## Pb2Ru (P4_2/mnm)
DFT (PBE) results
remark: doubtful
density of electronic states g(E) within roughly 0.2 eV on either side of the Fermi level: 0.317 states/eV per atom

## Sr2CP2Cl2 (C2/m), biaxial ε_∥ = -2%, (001) plane
DFT-LDA results
hole conductivity effective mass (directional harmonic mean): 0.724 m_e
strain-induced change in total energy: 2.132 meV/atom
mean biaxial stress (tension positive): -0.693 GPa

## 3C-SiC (F-43m), uniaxial [110] strain of +1.5%, laterally clamped
GFN1-xTB (tight binding) results
theoretical E_g (direct): 3.733 eV
experimental value: unstrained SiC (cubic, F-43m): smallest direct gap = 6.0 eV (300 K)

## TiZrPb2O6 (Amm2), uniaxial [100] strain of +2%, laterally clamped
vdW-DF-C09 results
effective mass of electrons: 0.31 m_e

## β-HgCu2I4 (I-42m), biaxial ε_∥ = +2.4%, (100) plane
DFT-LDA results
hole conductivity effective mass (directional harmonic mean): 0.367 m_e
strain-induced change in total energy: 2.212 meV/atom
mean biaxial stress (tension positive): 0.467 GPa

## Nb2TaHfN4 (C2/m), [100] axis strained uniaxially by -2%
PET-OMat-S (machine-learned potential) results
average volume per atom: 11.1 Å³ per atom

## ZrSSe (P3m1), [11-20] axis strained uniaxially by -2.4%
PBE+D3(BJ) results
remark: doubtful: the gap is so narrow that the bands may be crossed or inverted
theoretical E_g (direct): 0.975 eV

## Cr2TiNbN2 (P4mm)
DFT (PBE) results
remark: doubtful: the average over energy may be far from the value at the Fermi level itself, and can even change the other way
density of electronic states g(E) within roughly 0.2 eV on either side of the Fermi level: 0.408 states/eV per atom

## MoWSe2Te2 (P-6m2), [1-100] axis strained uniaxially by +2.25%
rVV10 results
strain-induced change in total energy: 4.764 meV/atom
uniaxial stress (+ tensile, − compressive): 2.797 GPa

## W2CrAlN2 (P4mm), -1.5% biaxial strain in the (001) plane
DFT-LDA results
density of electronic states g(E) within roughly 0.2 eV on either side of the Fermi level: 0.551 states/eV per atom

## KLaSn2O6 (I-42m), -0.75% biaxial strain in the (001) plane
DFT (PBEsol) results
remark: doubtful
hole conductivity effective mass (directional harmonic mean): 1.388 m_e

## TiZrSr2O6 (P4/mmm), at 5 gigapascals
PBE0 results
theoretical E_g (direct): 4.723 eV

## SiSI2 (C2/m), [010] axis strained uniaxially by +1.5%
DFT (r2SCAN) results
density of electronic states g(E) within roughly 0.2 eV on either side of the Fermi level: 0.452 states/eV per atom

## InVO3 (R3c), -3.6% uniaxial strain along [0001]
revPBE results
density of electronic states g(E) within roughly 0.2 eV on either side of the Fermi level: 0.578 states/eV per atom
degree of spin polarisation around E_F: 95.90 %
maximum local spin moment: 1.740 Bohr magnetons

## Ir2Sr (Fd-3m)
DFT (PBEsol) results
density: 14.02 g/cm3
average nearest-neighbor distance: 2.859 Å
lattice parameter a: 7.648 Å
mean bond length between the Ir site and its 6 nearest neighbours: 2.704 Å
experimental value: a = 7.7 Å (C15)

## β-SnSe, biaxial ε_∥ = +1.5%, (010) plane
rev-vdW-DF2 results
distance from tin to the furthest atom in its first coordination sphere: 3.068 Å
out-of-plane strain ε_⊥ for the (010) orientation: -0.316 %

## BiCu2SbTe4 (P2_1/m)
PBE+D3(BJ) results
avg. 1NN shell distance (Te site): 2.620 Å

## TaRuCoAl (P4mm), -0.75% biaxial strain in the (001) plane
WC results
density of electronic states g(E) within roughly 0.2 eV on either side of the Fermi level: 0.610 states/eV per atom
average Fermi velocity: 3.187 10⁵ m/s

## MoW3S4Te4 (P3m1), biaxial ε_∥ = -2%, (0001) plane
rev-vdW-DF2 results
remark: doubtful
strain-induced change in total energy: 12.19 meV/atom

## HfNbCN (R3m)
rev-vdW-DF2 results
density of electronic states g(E) within roughly 0.2 eV on either side of the Fermi level: 0.323 states/eV per atom
average Fermi velocity: 6.766 10⁵ m/s

## Zr2CaBaO6 (I-42m)
DFT (r2SCAN) results
density: 5.424 g/cm3
average nearest-neighbor distance: 2.203 Å
lattice parameter a: 5.769 Å
cell parameter along the c axis: 8.387 Å
mean bond length between the Ca site and its 8 nearest neighbours: 2.676 Å

## rock-salt ScN (Fm-3m), at 15 gigapascals
DFT (PBE) results
density of electronic states g(E) within roughly 0.2 eV on either side of the Fermi level: 0.027 states/eV per atom

## VZrN2 (P4/mmm), at 2.5 gigapascals
revPBE results
total magnetic moment per atom: 0.28 μB per atom

## Ga4P2AsSb (R3m)
MACE-MPA-0 (machine-learned potential) results
average volume per atom: 23.6 Å³ per atom

## 2H-WSe2, at 3 gigapascals
GW (G₀W₀@PBE) results
theoretical E_g: 1.03 eV
experimental value: WSe2 (2H, P63/mmc) at ambient pressure: band gap = 1.2 eV (bulk, indirect)

## Sn3Ag2Au (Fmm2), [100] axis strained uniaxially by -1%
DFT (PBEsol) results
density of electronic states g(E) within roughly 0.2 eV on either side of the Fermi level: 0.345 states/eV per atom
strain-induced change in total energy: 0.668 meV/atom
uniaxial stress (+ tensile, − compressive): -0.946 GPa

## Pb2TeSeO6 (Pm)
PBE0@PBE results
theoretical E_g (direct): 4.311 eV

## Al4TiC4 (P-3m1)
SevenNet-l3i5 (machine-learned potential) results
lowest q = 0 optical phonon frequency ν_opt (minus sign if imaginary): 78.18 cm^-1

## TaSiC2 (P3m1)
SCAN results
density of electronic states g(E) within roughly 0.4 eV on either side of the Fermi level: 0.342 states/eV per atom

## Sn2MnZr (Pmm2), FM
DFT (PBEsol) results
heat of formation: -0.11 eV atom⁻¹

## Ge9Si (I-4m2), +2.25% shear strain between [100] and [001]
r2SCAN+rVV10 results
theoretical E_g: 0.29 eV

## Cs6ZnSnS6 (Cm), -2.4% biaxial strain in the (100) plane
DFT (PBEsol) results
lattice parameter a: 9.307 Å
length of lattice vector b: 13.35 Å
cell parameter along the c axis: 7.980 Å
density: 4.043 g/cm3
average nearest-neighbor distance: 2.768 Å
shortest bond length from Sn to its first coordination sphere: 2.379 Å